Computed values

## Ti3MoIr2 (Cmmm), +1% biaxial strain in the (001) plane
MACE-MPA-0 (machine-learned potential) results
lowest ω<sub>opt</sub>(Γ) (< 0 if imaginary): 82.75 1/cm

## CoW (Pmma), (001)-plane biaxial strain: -0.75%
PBEsol results
lowest ω<sub>opt</sub>(Γ) (< 0 if imaginary): 70.78 1/cm

## CrNb<sub>5</sub> (Cmmm), biaxially strained by -3.6% in the (010) plane, cell otherwise fixed
r2SCAN results
lowest ω<sub>opt</sub>(Γ) (< 0 if imaginary): 129.1 1/cm

## K3ZnF6 (#2), +1.5% equibiaxial strain in (001)
PBEsol results
lowest ω<sub>opt</sub>(Γ) (< 0 if imaginary): 58.85 1/cm

## Nb2Pt3 (I4/mmm)
PET-OMat-S (machine-learned potential) results
lowest ω<sub>opt</sub>(Γ) (< 0 if imaginary): 67.87 1/cm

## InGeCrF6 (P3), on the lattice of InSnCrF6
rVV10 results
lowest ω<sub>opt</sub>(Γ) (< 0 if imaginary): 41.95 1/cm

## PdAg (C2/m)
PBEsol results
lowest ω<sub>opt</sub>(Γ) (< 0 if imaginary): 88.25 1/cm

## TeAsF (P3m1)
HSE06+D3 results
lowest ω<sub>opt</sub>(Γ) (< 0 if imaginary): -55.22 1/cm

## Au<sub>2</sub>BaSiSe<sub>2</sub>Te<sub>2</sub> (C2), lattice fixed to that of BaAg<sub>2</sub>SiSe<sub>2</sub>Te<sub>2</sub>
HSE06 results
lowest ω<sub>opt</sub>(Γ) (< 0 if imaginary): 24.33 1/cm

## 6H-SiC, at 7.5 gigapascals
PBEsol results
lowest ω<sub>opt</sub>(Γ) (< 0 if imaginary): 139.8 1/cm
κ<sub>l</sub>,avg (300 K): 428.8 W/m-K
basal-plane (⊥ c) lattice thermal conductivity at T = 300 K: 486.5 W/m-K
c-axis phonon thermal conductivity κ<sub>ph</sub> at T = 300 K: 313.4 W/m-K
average lattice thermal conductivity of the isotopically pure crystal at 300 K: 490.6 W/m-K
experiment: SiC (6H, P63mc): thermal conductivity 4.9 W/(cm K) (293 K, doping 1e17 cm-3), thermal conductivity 4.9 W/(cm K), or 490 W/(m K) (single crystal, in the basal plane, 300 K, n-type, N impurity 1e17 per cm3, longitudinal heat flow); SiC (6H, P63mc) at ambient pressure: thermal conductivity 273 W/(m K) (single crystal, along c, 300 K, semi-insulating)

## AlTi<sub>2</sub>N MAX phase, (0001)-plane biaxial strain: +1%
LDA results
lowest ω<sub>opt</sub>(Γ) (< 0 if imaginary): 109.8 1/cm

## SnAgBaNaSe<sub>4</sub> (I-4)
PBEsol results
lowest ω<sub>opt</sub>(Γ) (< 0 if imaginary): 31.43 1/cm

## PdCs<sub>2</sub>F<sub>3</sub>Cl (Amm2)
PET-MAD-S 1.6+D3(BJ) (machine-learned potential) results
lowest ω<sub>opt</sub>(Γ) (< 0 if imaginary): 55.64 1/cm

## full-Heusler Co<sub>2</sub>MnGe, at 10 gigapascals
PET-OMat-S (machine-learned potential) results
lowest ω<sub>opt</sub>(Γ) (< 0 if imaginary): 234.0 1/cm

## YNa<sub>2</sub>RbCl<sub>6</sub> (R3)
PBEsol results
lowest ω<sub>opt</sub>(Γ) (< 0 if imaginary): 47.94 1/cm
direction-averaged optical dielectric constant: 2.634
zero-frequency electronic refractive index (directional average): 1.623
linear birefringence (e-ray index minus o-ray index): -0.002

## KSeO<sub>2</sub>H (P2<sub>1</sub>/m), lattice fixed to that of KSeO<sub>2</sub>F
HSE06 results
lowest ω<sub>opt</sub>(Γ) (< 0 if imaginary): 48.31 1/cm